Cd3Zn3S2Se4 [Pm], neutral vacant Zn site (site 2 of 3), 24-atom simulation cell, with respect to the elemental phases
functional: r2SCAN+D3(BJ)
energy of formation: 3.79 eV

orthorhombic perovskite lanthanum gallium oxide
functional: PBE0
calculated largest spacing between adjacent energy levels near the Fermi level: 6.194 eV
calculated E_gap (HOMO-LUMO): 6.194 eV
lab value: band gap 4.4 eV (orthorhombic perovskite)

Ga3Al3AsSb5 [Pm], Zn incorporated on the Ga sublattice (site 1 of 3), 1 of 6 replaced
functional: DFT-PBEsol
ΔE_sub: 0.43 eV

1T-vanadium(IV) sulfide, Br incorporated on the S sublattice, 1 of 18 replaced
functional: PET-OMat-S (machine-learned potential)
remark: doubtful: it includes the strain energy of another functional's geometry
ΔE_sub: -0.46 eV